With r2SCAN meta-GGA, we obtain for sodium magnesium iodide (Na₂MgI₄) in Cmmm a formation energy of -1.50 eV/atom.